First-principles data

Compound; Symmetry; System; Functional; Remark; Result
Ba2Ta2O7; Cmcm; V_Ba[0] (6-fold site), vs. pure elements, 44 atoms/cell; r2SCAN meta-GGA; -; E_form 11.13 eV
LiZrNiIn; F-43m; neutral Ni vacancy, 32-atom cell, from the pure elements; HSE06 hybrid DFT; doubtful: it includes the strain energy of another functional's geometry; E_form 2.78 eV
NbPd5Ag2; Fmmm; -; HSE06 hybrid DFT; -; calculated E_g 0.00 eV
TiPt4; -; thin film exposing the (001) face, ~14 Å thick, indexed on the ordered crystal's axes, outermost Pt replaced by Ni; HISS+SOC; -; density of states N(E) averaged over approximately E_F ± 0.2 eV 0.469 states/eV per atom
LaHfNbN3; P21/m; neutral Nb vacancy, 24-atom cell; r2SCAN meta-GGA; -; density of states N(E) averaged over approximately E_F ± 0.4 eV 0.243 states/eV per atom
HfNb3V2N6; P3m1; Zr_Hf, 1 of 4 replaced; HSE06 hybrid DFT; -; substitutional energy -0.10 eV
Hg2ZnSe3; P3m1; neutral Se vacancy (next to 3 Hg and 1 Zn), 24-atom cell, from the pure elements; SCAN; doubtful: it includes the strain energy of another functional's geometry; E_form 1.91 eV
(11-20) CsNaCd2Sb2 surface; P-3m1; 4.8 Å slab; DFT (PBEsol); -; electron affinity χ 2.77 eV
AcZn2VN4; I-42m; -; DFT (PBEsol); -; ΔH_f -0.73 eV per atom
(100) LaBS3 surface; P2_1/m; 10.0 Å slab; TASK; -; valence band maximum below the vacuum level 5.86 eV
Sc5MoN6; C2/m; F_N (site 2 of 2), 1 of 18 replaced; HSE06 hybrid DFT; doubtful: the cells may differ in a second way, such as a distortion that only some of them made, so their differences needn't come from the stated change; substitutional energy -2.21 eV
(10-10) Mg3Y3RhPd2 surface; P-62m; 19.0 Å slab; HSE06 hybrid DFT; -; calculated E_g 0.00 eV
In4P3Sb; P1; -; HSE06 hybrid DFT; -; "calculated largest E_g near the Fermi energy 0.368 eV; calculated E_gap (HOMO-LUMO) 0.368 eV"
(010) BaCaZn surface; C2/m; 8.9 Å slab; DFT (PBEsol); -; density of states N(E) averaged over approximately E_F ± 0.2 eV 1.178 states/eV per atom
(010) In2Au2Sn surface; P2_1/m; 7.1 Å slab; HSE06 hybrid DFT; -; calculated E_g 0.00 eV
Sr3TiFe2O9; P-3m1; Ni_Fe, 1 of 6 replaced; r2SCAN meta-GGA; -; substitutional energy 1.95 eV
CoVS3; P2_1/m; v_S[0] (4-fold site), 30-site supercell; rVV10; doubtful; "density of states N(E) averaged over approximately E_F ± 0.4 eV 0.648 states/eV per atom; spin polarisation near the Fermi level 3.34 %; total magnetic moment per cell 0.926 Bohr magnetons; maximum atom-resolved spin moment 0.644 Bohr magnetons"
Zr4SnC2Se; P-6m2; -; HSE06 hybrid DFT; doubtful: it includes the strain energy of another functional's geometry; ΔH_f -1.16 eV per atom
Ti2CoPd; P4/mmm; -; r2SCAN+rVV10; -; ΔH_f -0.44 eV per atom
Cu5Sn; F-43m; Cd_Sn, 1 of 4 replaced; r2SCAN meta-GGA; -; "lattice parameter along the a axis 6.846 Å; average distance from the dopant site to its 16 nearest neighbors 2.853 Å; relative change in mean atomic volume -0.201 %"
Ti2Rh3; I4/mmm; -; PET-OMAD-S (machine-learned potential); without LO-TO splitting; highest-frequency Γ mode without LO–TO splitting 289 cm-1
FeRh2Pt; P4/mmm; V_Pt[0], 32-site supercell; r2SCAN+rVV10; -; "density of states N(E) averaged over approximately E_F ± 0.4 eV 0.793 states/eV per atom; spin polarisation near the Fermi level 0.97 %; total magnetic moment per cell 34.76 Bohr magnetons; maximum atom-resolved spin moment 3.436 Bohr magnetons"
Ti3Br5Cl; Cm; -; HSE06+D3; -; "calculated density 4.825 g/cm3; mean nearest-neighbour distance 2.523 Å; lattice parameter along the a axis 5.843 Å; b lattice parameter 10.12 Å; lattice parameter c 7.006 Å; β (conventional cell) 106.0 degrees"
L21 TiPd2Sn; -; Co_Pd, 1 of 16 replaced; r2SCAN meta-GGA; -; substitutional energy 0.91 eV
CdSn7O8; Pmm2; V_Sn[0] (site 3 of 4), 32-site supercell; r2SCAN+rVV10; -; density of states N(E) averaged over approximately E_F ± 0.4 eV 0.127 states/eV per atom
BaSrIn; -; thin film exposing the (110) face, around 14 Å in thickness; DFT (PBEsol); -; calculated E_g 0.00 eV
(10-10) CuPd6AuSn4 surface; P-3m1; 7.8 Å slab; rev-vdW-DF2; -; work function 4.60 eV
Hf3Zr2S6Te4; P1; Te_S[0] (site 6 of 6), vs. pure elements, 30 atoms/cell; HSE06+D3(BJ); doubtful: it includes the strain energy of another functional's geometry; E_form 1.12 eV
H4FeNBr3; P6_3; -; r2SCAN+rVV10; -; maximum atom-resolved spin moment 3.600 Bohr magnetons
Ta13Nb3; Amm2; -; MS0; -; density of states N(E) averaged over approximately E_F ± 0.4 eV 1.305 states/eV per atom
ZnInGeAs3; Cm; Ga_Zn, 1 of 6 replaced; HSE06 hybrid DFT; -; density of states N(E) averaged over approximately E_F ± 0.4 eV 0.072 states/eV per atom
Au5GaSn4; P1; Sn_Au[0] (site 5 of 5), vs. pure elements, 30 atoms/cell; r2SCAN+rVV10; doubtful: it includes the strain energy of another functional's geometry; E_form 0.56 eV